Simulation summary

With PBE0, we obtain for BiNbAg₄Na₂Te₈ (No. 38) (remark: doubtful: it includes the strain energy of another functional's geometry) a mixing energy relative to NaAg₂NbTe₄ and NaAg₂BiTe₄ in the I-42m structure of 5.092 meV/atom.